Simulation summary

Ca3BN3 (No. 123), vacancy on the nitrogen sublattice (VN), site 1c at 0.5 0.5 0 by r2SCAN with HSE06 band edges (remark: further charges may be stable) => zero phonon line (hole capture at charge +1) 0.88 eV, relaxation energy (hole capture at charge +1) 0.45 eV, mean phonon energy (hole capture at charge +1) 48 meV, lower bound on the Huang Rhys factor (hole capture at charge +1) 9.5, classical barrier to nonradiative capture (hole capture at charge +1) 0.10 eV, emission peak if radiative (hole capture at charge +1) 0.43 eV
K3Cd2SbO6 (No. 12), tungsten substituting for antimony (WSb) by r2SCAN with HSE06 band edges (remark: further charges may be stable) => zero phonon line (hole capture at charge 0) 2.90 eV, relaxation energy (hole capture at charge 0) 0.78 eV, mean phonon energy (hole capture at charge 0) 68 meV, lower bound on the Huang Rhys factor (hole capture at charge 0) 11.5, classical barrier to nonradiative capture (hole capture at charge 0) 1.45 eV, emission peak if radiative (hole capture at charge 0) 2.12 eV